the gas-phase dissociative electron attachment e⁻ + B(OH2) → B⁻ + H2O | PBE0-D3(BJ)//ωB97X-D3(BJ) (remark: not checked against measurements; the neutral has a lower form) | thermochemical threshold energy at 0 K -0.11 eV
BN (F4̄3m, no. 216), Cr at an interstitial site (Crᵢ) | DFT (r2SCAN) | Bader charge of the Cr atom (defect charge +3) 1.40 e | Bader charge of the Cr atom (defect charge +2) 1.11 e | Bader charge of the Cr atom (defect charge +1) 0.83 e | Bader charge of the Cr atom (defect charge 0) 0.61 e